| formula | space group | case | functional | result |
|---|---|---|---|---|
| Mg2CdZn5O8 | Cm | +1% biaxial strain in the (001) plane | DFT (LDA) | average volume per atom 12.0 Å3/atom |
| intermetallic Mn2GaSn2 | Cmce | - | DFT-PBE | cell length a 5.632 Å; b-axis length 18.53 Å; c 6.662 Å |